{"formula": "Hg4GeSTe4", "sg": "I4mm, #107", "case": "in the unit cell of Pb4GeSTe4", "xc": "HSE06", "electronic DOS in a window of about ±0.2 eV centered on the Fermi energy [states/eV per atom]": 0.383}
{"formula": "Bi2LuLi3", "sg": "P-3m1, #164", "xc": "PBEsol", "electronic DOS in a window of about ±0.2 eV centered on the Fermi energy [states/eV per atom]": 0.098}